| crystal | theory | remark | 0 K thermochemical threshold energy [eV] |
|---|---|---|---|
| the gas-phase dissociative ionization e⁻ + CoOBr2 → CoBr2 + O⁺ + 2 e⁻ | CCSD(T)//ωB97X-D3(BJ) | not checked against measurements; a large triples correction | 15.60 |
| the gas-phase ion-pair formation e⁻ + BH2(OH2) → BH(OH2)⁺ + H⁻ + e⁻ | CCSD(T)//ωB97X-D3(BJ) | not checked against measurements; the neutral has a lower form | 9.68 |